## Si$_6$C$_3$Sn$_2$Ge in Fmm2, orthorhombic
rSCAN results
remark: doubtful: it includes the strain energy of another functional's geometry
mixing energy relative to Si$_2$CSn and Si$_2$CGe in the Fmm2 structure: 1.422 meV per atom

## bromellite (beryllium monoxide)
HSE results
a-axis lattice constant: 2.686 Å
c-axis lattice parameter: 4.359 Å
crystallographic density D$_x$: 3.050 g/cm³
nearest-neighbor distance averaged over all atoms: 1.639 Å
mean interatomic distance between oxygen and its 4 nearest neighbouring atoms: 1.641 Å
lab value: a = 2.7, c = 4.38 Å (wurtzite), density = 3.01 g/cm³ (wurtzite, X-ray density)

## NaCaAsO$_4$ in I$\bar{4}$, tetragonal
SevenNet-0 (machine-learned potential) results
VRH shear modulus G: 12.89 GPa
Young's modulus E in the Hill approximation: 34.63 GPa
second-order elastic constant C$_{11}$: 59.50 GPa
second-order elastic constant C$_{12}$: 29.49 GPa
second-order elastic constant C$_{13}$: 29.40 GPa
second-order elastic constant C$_{33}$: 42.25 GPa

## SrCuIn$_2$Sn in I4mm, tetragonal
GGA-PBEsol results
compression modulus: 54 GPa

## BaSr3O4 in P63/mmc
GGA-PBEsol results
largest normal-mode wavenumber at the simulation cell's Brillouin-zone center: 488.5 1/cm

## Mg$_2$AlGeP in P2$_1$/m, monoclinic
LDA results
remark: doubtful: it includes the strain energy of another functional's geometry
formation enthalpy: -0.32 eV per atom

## ordered Sn$_2$Se$_{1.5}$S$_{1.5}$ in P2/m, monoclinic
r2SCAN+rVV10 results
volume: 24.6 Å³/atom

## AlBNSb in Pmm2, orthorhombic
MS-B86bl results
density of electronic states g(E) within roughly 0.2 eV on either side of the Fermi level: 0.243 states/eV per atom
Fermi-surface average of v$_F$: 7.335 10⁵ m/s

## ZrSn$_3$S$_7$Se in P3m1, trigonal, under +1.12% shear between [11$\bar{2}$0] and [1$\bar{1}$00]
PET-MAD-S 1.6+D3(BJ) (machine-learned potential) results
strain-induced change in total energy: 0.418 meV per atom
τ$_{shear}$: 0.513 GPa

## Ra$_2$SeF$_2$ in I4/mmm, tetragonal
MS-PBEl results
formation enthalpy: -2.99 eV per atom

## SnSi3 in P3m1, -1% uniaxial strain along [0001]
GFN1-xTB (tight binding) results
strain-induced change in total energy: 0.965 meV per atom
uniaxial stress (tension positive): -1.317 GPa

## Zr$_3$S$_4$Te$_2$ in P$\bar{3}$m1, trigonal
r²SCAN results
density of electronic states g(E) within roughly 0.2 eV on either side of the Fermi level: 0.205 states/eV per atom

## SrZrPd$_2$ in P4/mmm, tetragonal, (001)-plane biaxial strain: -1.5%, cell clamped out of plane
rev-vdW-DF2 results
remark: doubtful
Fermi-surface average of v$_F$: 4.049 10⁵ m/s

## MgTiAuPd in F$\bar{4}$3m, cubic
rVV10 results
lowest ω$_{opt}$(Γ) (< 0 if imaginary): 74.80 1/cm

## Ru$_5$Rh$_3$ in Amm2, orthorhombic
HSEsol results
calculated band gap E$_g$: 0.00 eV

## Cd$_2$SrAs$_2$ in P$\bar{3}$m1, trigonal
r²SCAN results
remark: without LO-TO splitting
maximum zone-center phonon frequency (no LO-TO splitting): 164 1/cm

## VWMoSi$_6$ in Fmm2, orthorhombic
GGA-PBEsol results
room-temperature resistivity: 20.4 μΩ-cm

## Ga$_3$AlN$_2$As$_2$ in Cm, monoclinic
r²SCAN results
lowest ω$_{opt}$(Γ) (< 0 if imaginary): 67.81 1/cm

## ordered Ba$_{0.5}$Ca$_{0.5}$S in R$\bar{3}$m, rhombohedral
HSE06+BSE results
n(589 nm) with excitonic effects: 2.444

## Pt2Te in P63/mmc
r2SCAN+SOC results
density of electronic states g(E) within roughly 0.2 eV on either side of the Fermi level: 0.493 states/eV per atom

## HfTe2 in P63mc, at 4.5 GPa
rVV10 results
remark: without LO-TO splitting
maximum zone-center phonon frequency (no LO-TO splitting): 191 1/cm

## CdZn$_2$S$_2$Se in C222, orthorhombic, biaxially strained by +0.5% in the (001) plane
HISS results
remark: without LO-TO splitting
maximum zone-center phonon frequency (no LO-TO splitting): 327 1/cm

## Rb$_2$YScS$_4$ in P$\bar{3}$m1, trigonal
MS-PBEl results
formation enthalpy: -1.85 eV per atom

## niobium(IV) fluoride in I4/mmm, tetragonal
rVV10 results
volume: 13.4 Å³/atom